First-principles data

| crystal | space group | method | result |
|---|---|---|---|
| Sr2PtTeO6 | C2/m | HSE06@PBE | theoretical band gap 3.8 eV |
| MoHfSi | Pnma, #62 | PBEsol | volume 16 Å³ per atom |